Simulation summary

- VMoN (space group Imma, #74): GAM N(E) within ~0.2 eV of E$_F$ 0.533 states/eV per atom
- AuAgCuZn (space group F$\bar{4}$3m, #216): HSEsol N(E) within ~0.2 eV of E$_F$ 0.231 states/eV per atom, avg. Fermi velocity v$_F$ 15.13 10⁵ m/s
- V$_4$GaSn (space group P4/mmm, #123): SCAN N(E) within ~0.2 eV of E$_F$ 0.581 states/eV per atom
- Ba$_2$Cu$_3$S$_5$ (space group Cmmm, #65), (001) biaxial strain, ε = +3%: N12 N(E) within ~0.2 eV of E$_F$ 0.385 states/eV per atom, energy relative to the unstrained structure 17.96 meV per atom, mean biaxial stress (tension positive) 4.079 GPa